{"compound": "W2SeTe3", "space_group": "Pmc21, orthorhombic", "system": "two-dimensional structure, 3L", "method": "HSE12s", "computed min. direct gap [eV]": 0.931}